First-principles data

Crystal & Symmetry & System & Theory & Energy relative to the unstrained cell [meV/atom] & Mean in-plane stress, positive in tension [GPa] \\
\hline
ordered MoS$_{0.5}$Te$_{1.5}$ & P3m1 & +1% (0001) biaxial strain & rev-vdW-DF2 & 2.250 & 1.650 \\